Task: estimate the LDA on r2SCAN+rVV10 geometries result for a shorted capacitor of polar (Pca21) Hf0.5Zr0.5O2 (001) on W(110) and under Mo(110) (8 cation planes thick, ordered alloy, bcc W and bcc Mo strained to fit the film, abrupt single-domain model, polarization counted from cubic fluorite, at the bottom electrode) (remark: the same calculation in r2SCAN+rVV10 missed its lab check; sensitive to the k-mesh; includes any change in the interface's bonding).
Answer: change in the electron barrier on polarization switching (pointing away from the electrode minus toward it) -0.30 eV

Task: estimate the RPBE result for C49 TiSi2 (Cmcm) (remark: not checked against measurements).
Answer: Fermi surface area summed over both spins 12.9 Å⁻², mean Fermi velocity 4.73 ×10⁵ m/s and density of states at the Fermi level 0.265 states/(eV atom)

Task: estimate the DFT (LDA) result for tetragonal (P42/nmc) ZrO2 with Si on 6.25% of the cation sites (stress-free, one quasi-random Zr30Si2O64 cell) (remark: the same calculation in r2SCAN+rVV10 missed its lab check).
Answer: energy relative to the polar Pca21 phase -49.7 meV per formula unit

Task: estimate the LDA on r2SCAN geometries result for slip by 1/2[1-10] on (111) in zinc sulfide (ZnS) (F-43m) (shuffle set, n = 10×10²⁰ cm⁻³) (remark: not checked against measurements).
Answer: unstable stacking fault energy (also relaxed sideways) 655 mJ/m²

Task: estimate the ωB97M-V/SMD//B3LYP-D4 result for the third transition state in the aqueous cleavage of the Ga-O bond of Ga(OH)2(H2O)-OIn(OH)2(H2O) (a cluster model of an oxide of In, Ga, Zn or Sn, such as IGZO or ITO) by oxalic acid (3 further explicit waters, etchant at 1 mol/L, a path on which the metal first binds the new group; at this point: Ga-O breaks).
Answer: Ga-O Wiberg bond order (bond to the leaving group) 0.06, intrinsic atomic orbital charge on the central Ga 1.39 e and intrinsic atomic orbital charge on the leaving O -0.69 e

Task: estimate the ωB97M-V/SMD//B3LYP-D4 result for Si(CH3)(OSiH3)3(aq) + H3PO4(aq) → Si(CH3)(OSiH3)2(OP(O)(OH)2)(aq) + SiH3(OH)(aq) (in pure water, 1 M undissociated molecules, continuum solvation only) (remark: checked against only a few measurements).
Answer: Gibbs energy of reaction at 25 °C 7.2 kJ/mol and electronic energy of reaction -2.3 kJ/mol

Q: What does ωB97M-V//ωB97X-D3(BJ) give for gaseous MoO2(NH2)2 (name: diamidodioxomolybdenum) (remark: not checked against measurements)?
A: The vertical ionization energy is 9.83 eV, the adiabatic ionization energy is 9.57 eV, the adiabatic electron affinity is 1.19 eV and the anion vertical detachment energy is 2.36 eV.

Task: estimate the ωB97M-V//ωB97X-D3(BJ) result for the gas-phase dissociation SnBrI⁻ → SnI⁻ + Br (remark: not checked against measurements).
Answer: dissociation energy at 0 K 3.55 eV

Q: What does transition-state theory on ωB97M-V//r2SCAN+rVV10 give for the reaction Mo(CO)6 → Mo(CO)5* + CO on 4H-SiC(0001), with one H on each top Si atom (0.98 nm² cell, gas at 10 Pa) (remark: r2SCAN+rVV10 missed its lab check on sticking probabilities; on the hexagonally stacked one of this polytype's two terraces; the saddle may be that of another motion)?
A: The Arrhenius activation energy of the reaction from the adsorbed state (250 °C) is 1.40 eV, the log10 of the rate constant of the reaction from the adsorbed state in s⁻¹ (250 °C) is 0.4, the log10 of the reverse rate constant in s⁻¹ (250 °C) is 6.2 and the log10 of the reaction probability per collision (250 °C) is -13.5.

Task: estimate the HSE06-D3(BJ)//r2SCAN+rVV10 result for the reaction Ru(CO)3(tmm·H)* + H2 → Ru(CO)2(tmm·H)(H2)* + CO on a-Al2O3 (7.2 OH/nm²) after the reaction O-H* + Ru(tmm)(CO)3 → O-Ru(CO)3(tmm·H)* (surface cell area 1.11 nm²) (remark: not checked against measurements; one patch of a glass that a learned potential made; the precursor's own reaction is doubtful; the slab has a lower form).
Answer: reaction energy (from the separated reactants to the adsorbed products) 0.77 eV, reaction energy (from the separated reactants to the separated products) 1.01 eV and desorption energy of the gaseous product 0.23 eV

Task: estimate the DFT-HSE06 result for Te on O's site in monoclinic ZrO2 (P21/c) (on the O site with 3 Zr neighbours at a mean 2.09 Å, net spin 0 μB at charge +2 and 1 μB at charge +1, in a metastable form at charge +1) (remark: it has rearranged away from the named sites; one charge is never the lowest (negative U); the host also self-traps holes; such values missed their lab check).
Answer: emission width at 0 K (hole capture at charge +1) 0.51 eV

Q: What does DFT-HSE06 give for amorphous InGaZnO4 with an O vacancy (168-atom model no. 5, E_F = E_CBM, chemical potential from ½O2) (remark: a learned potential made the glass; not checked against measurements)?
A: The formation energy at the most stable site (charge 0) is 2.71 eV.

Q: What does r2SCAN+rVV10 give for the reaction Si2H5* → SiH(SiH3)* + H* (decomposition of an adsorbed fragment; the group's H moves to a surface Si atom that is three or more bonds from its site, and its Si atom bonds to a surface Si atom that is bonded to its site) at the two atoms of one dimer (Si-Si2H5 and Si-H) on otherwise clean Si0.5Ge0.5(001)-2×1 with its in-plane lattice constant fixed to that of Si (strain −2.0%) (2.36 nm² supercell) (remark: not checked against measurements; one random arrangement of the alloy)?
A: The reaction energy is 0.31 eV.

Q: What does DFT-r2SCAN give for an O atom (bonded to 3 Ga; 3.07 Å from the defect) at interstitial H (charge -1; as a hydroxyl; nearest metals Ga at 2.4 Å, Ga at 2.5 Å, Ga at 2.5 Å, Ga at 2.8 Å and In at 2.9 Å) in amorphous indium gallium oxide with an atomic In:Ga ratio of 1:1 (remark: not checked against measurements; a learned potential made the glass; it may ionize in a larger cell; metals trap two of the electrons, and in HSE06 such forms are almost never as stable as charge +1; includes a lasting rearrangement of the glass; without the cell's charged background, about 0.2 eV higher per unit of positive charge; with the core hole its sign may differ)?
A: The initial-state O 1s binding-energy shift (relative to its element's mean in the defect-free film) is -0.17 eV and the initial-state O 1s binding-energy shift (relative to the same atom without the defect) is 0.08 eV.

Task: estimate the DFT-PBEsol result for monoclinic (P21/c) HfO2 with Se on 6.25% of the anion sites (stress-free, Hf32O60Se4 cell) (remark: not checked against measurements).
Answer: energy relative to the polar Pca21 phase -57.7 meV per formula unit

Q: What does DFT-HSE06 give for germanium-site lithium in alpha-germanium telluride (chemical potentials referenced to the elemental phases) (remark: not checked against measurements)?
A: The formation energy with Fermi level in mid gap is -1.98 eV, the most stable charge with Fermi level in mid gap is -1 e and the formation energy with Fermi level at valence band top (charge -1) is -1.61 eV.